Calculated properties

HfC in Fm-3m, Pt migration by the vacancy mechanism, on C's site, paired with a vacancy of C by r2SCAN meta-GGA → magnetic moment of Pt in the lowest-energy state 0 μB, relaxation volume Ω_rel of the lowest-energy state 17.4 Å3, minimum Pt-Hf distance in the ground state 2.49 Å, minimum Pt-C distance in the ground state 3.23 Å